Calculated properties

Cd2Nb2O7 in I41md, no. 109
functional: r²SCAN
net magnetic moment: 0.00 μB/atom

Cd3Se2S in Cc
functional: r²SCAN+rVV10
volume: 27.2 Å³/atom